{"formula": "Si", "case": "substitutional W atom, S = 1 center with charge 0, pseudo-Td symmetry", "xc": "HSE", "total spin-up minus spin-down population of the Si atoms [electrons]": 0.36, "total spin-up minus spin-down population of the W atoms [electrons]": 1.65}